| formula | space group | case | method | remark | result |
|---|---|---|---|---|---|
| HfCl₂ + H channel of gas-phase HfHCl₂ dissociation | - | - | CCSD(T)//ωB97X-D3(BJ) | not checked against measurements; spin-contaminated | bond cleavage energy at 0 K 2.96 eV |
| amorphous InGaZnO4 (cooled at 270 K/ps) | - | In atom (bonded to 5 O; 3.70 Å from the defect) at an O vacancy (charge 0; the missing O was bonded to 2 In and 2 Zn; nearest metals Zn at 1.5 Å, Zn at 1.9 Å, In at 1.9 Å, In at 2.4 Å and Ga at 3.5 Å) | r2SCAN | such values missed their lab check, which had only other elements; a learned potential made the glass | quadrupole coupling constant C_Q of ¹¹⁵In -256 MHz; quadrupolar asymmetry 0.85 |
| ordered Ga₀.₁₂₅Al₀.₈₇₅N | #8 | substitutional Cr on the Ga site, ordered alloy | r2SCAN | - | Bader charge on Cr for defect charge state q = +3 1.91 e; Bader charge on Cr for defect charge state q = +2 1.84 e; Bader charge on Cr for defect charge state q = +1 1.75 e; Bader charge on Cr for defect charge state q = 0 1.59 e; Bader charge on Cr for defect charge state q = -1 1.28 e; Bader charge on Cr for defect charge state q = -2 0.86 e |
| zinc-blende AlAs | F-43m | O on As's site | DD-RSH-CAM | a charge may not be stable; this method missed its lab check on levels | ZPL for capture of a valence-band hole (initial charge state 0) 1.43 eV; Franck–Condon relaxation energy on hole trapping by the 0 charge state 0.50 eV; average phonon energy for hole capture in charge state 0 31 meV; lower limit on the Huang–Rhys factor for hole capture by a center of charge 0 15.8; classical barrier for nonradiative hole capture in charge state 0 0.44 eV; vertical emission energy for radiative hole capture by the 0 state 0.93 eV |
| wurtzite CoO(0001) with 5.7 bridging OH per nm² (a model of cobalt's native oxide) versus methylated amorphous SiO2 (a model of SiOCH), with 2.8 Si-CH3 and 1.4 OH per nm² | - | initial uptake of bis(ethylcyclopentadienyl)ruthenium after the inhibitor acetylacetone (enol) (100 Pa; a layer with a one-molecule gap in each cell wherever it stays), precursor supplied at 10 Pa | transition-state theory on r2SCAN+rVV10 (no better than guessing on published processes) | this method missed its lab check on sticking probabilities; first steps on ideal surfaces, not a film's selectivity; one patch of a glass that a learned potential made; the limits are for a further step that takes 1 s or no time; the slab may have a lower form; this approach missed its lab check on selectivity; uptake on SiOCH may be too high; uptake on oxidised Co is rough | lower limit of log10(uptake rate on oxidized Co / uptake rate on SiOCH) at 150 °C 4.4; upper estimate of the log10 relative uptake rate, surface-oxidized Co versus SiOCH, at 150 °C 8.3 |
| MgO | - | substitutional Zn on the Mg site, neutral, defect concentration 1 × 10²⁰ cm⁻³ | HSE06 (partly with r2SCAN force constants) + T-matrix and Boltzmann transport | the same calculation in r2SCAN missed its lab check | κ_lat at 300 K with the defects modeled as pure mass disorder 46.8 W/(m·K); κL (300 K, defect IFC perturbation only) 53.7 W/(m·K) |
| elementary step CH₃NC(CH₃)O* + O* → CH₃C(O)NCH₂* + OH* on Ru(0001) | - | - | RPBE//rev-vdW-DF2 | not checked against measurements | reaction energy for separately adsorbed reactants and products 0.48 eV |
| Ag₃Pt | #221 | - | RPBE + Boltzmann transport | the same calculation in r2SCAN missed its lab check | intrinsic (phonon-limited) resistivity ρ at 295 K 3.14 micro-ohm cm; intrinsic (phonon-limited) resistivity ρ at 373 K 3.97 micro-ohm cm; intrinsic (phonon-limited) resistivity ρ at 673 K 7.04 micro-ohm cm |
| OH-terminated amorphous SiO₂ (4.1 OH nm⁻²) | - | (cyclopentadienyl)tris(dimethylamido)hafnium adsorbed on a full inhibitor layer of HCOOH (bound by HCOOH + OH* → CHO2* + H2O; 4.1 per nm²), less one molecule per cell,, in-plane cell area 1.45 nm², pressure of the gas 10 Pa | transition-state theory on optB88-vdW//r2SCAN+rVV10 | not checked against measurements; one patch of a glass that a learned potential made; the slab has a lower form; with estimated vibrations | log10 of the equilibrium site occupancy (fraction of sites) by the intact molecule at 250 °C, neglecting reactions -3.7 |
| cyclo[CCHCH(O)CHCH]_ads → cyclo[CCCH(O)CHCH]_ads + H_ads at the iridium (211) surface | - | - | optB88-vdW//rev-vdW-DF2 | the same calculation in rev-vdW-DF2 missed its lab check | activation energy from the adsorbed reactant 0.84 eV |
| β-Si₃N₄(0001) surface with 6.0 NH₂ and 6.0 NH groups per nm² | - | O atom (in CH2O; bonded to C, and to Si of the surface; accepting an H bond from N) of reacted HCHO (turned into CH4NO (with NH2 from the slab, on Si)), adsorption density 0.67 nm⁻² | PBEsol ΔSCF on r2SCAN+rVV10 geometries | its lab check passed, but had no case like this; other products may be lower | O 1s BE (vs. E_vac of the adsorbate-free surface, one-point calibration to experiment) 535.64 eV |
| Pd8In2Se | P4/mmm | r2SCAN structure | PBEsol + Boltzmann transport with a constant mean free path | the same calculation in r2SCAN missed its lab check | low-field ordinary Hall constant at 295 K for a field applied along the a direction (positive if hole-like) 6.74 ×10⁻¹⁰ m³/C; weak-field ordinary Hall constant at 295 K for a c-axis field (positive if hole-like) 6.54 ×10⁻¹⁰ m³/C; orientationally averaged weak-field ordinary Hall coefficient at 295 K 6.67 ×10⁻¹⁰ m³/C |